We ran diffusion Monte Carlo on 3R-zirconium dichloride (geometry: r2SCAN-rVV10) and found that its atomisation energy per atom is 4.83 eV atom⁻¹.
We ran diffusion Monte Carlo on cubic sodium chlorate (at the r²SCAN equilibrium geometry) and found that its atomisation energy per atom is 2.77 eV atom⁻¹.
When HgSO4 (Pmn21) is calculated with DFT (r2SCAN), the atomisation energy per atom is 3.60 eV atom⁻¹.
When trigonal lithium hexafluorozirconate is calculated with r2SCAN+rVV10, the atomisation energy per atom is 5.34 eV atom⁻¹.
When K2AgVS4 (potassium silver vanadium sulfide) (Fddd) is calculated with DFT (r2SCAN), the atomisation energy per atom is 3.74 eV atom⁻¹.
When pyrite-type osmium disulfide (at the r²SCAN equilibrium geometry) is calculated with RPA, the atomisation energy per atom is 5.17 eV atom⁻¹. When OsS2 (Pa-3) is measured, the cohesive energy is 5.11 eV per atom (heats of formation).
When defect chalcopyrite mercury thiogallate (I-4) is calculated with r2SCAN+rVV10, the atomisation energy per atom is 3.41 eV atom⁻¹.
We ran r2SCAN+rVV10 on alpha-Bi2O2(SeO3) (Aem2) and found that its atomisation energy per atom is 4.01 eV atom⁻¹.
When BiCu3S3 (P212121) is calculated with DFT (r2SCAN), the atomisation energy per atom is 3.55 eV atom⁻¹.
We ran r2SCAN+rVV10 on orthorhombic lanthanum scandate and found that its atomisation energy per atom is 7.30 eV atom⁻¹.
We ran DFT (r2SCAN) on rock-salt thorium mononitride and found that its atomisation energy per atom is 7.08 eV atom⁻¹. In the lab, it shows a cohesive energy of 1426 kJ/mol (heats of formation).
When titanium trisulfide (TiS3) (P2_1/m) is calculated with DFT (r2SCAN), the atomisation energy per atom is 4.50 eV atom⁻¹.
When sanmartinite (zinc tungstate) (at the r²SCAN equilibrium geometry) is calculated with AFQMC, the atomisation energy per atom is 5.61 eV atom⁻¹.
We ran RPA on HgF2 (Fm-3m) (on the r2SCAN structure) and found that its atomisation energy per atom is 2.13 eV atom⁻¹. In the lab, it shows a cohesive energy of 2.25 eV per atom (heats of formation).
When σ-Ta2Al (P4_2/mnm) is calculated with DFT (r2SCAN), the atomisation energy per atom is 6.80 eV atom⁻¹.
When orthorhombic europium manganite is calculated with DFT (r2SCAN), the atomisation energy per atom is 5.55 eV atom⁻¹.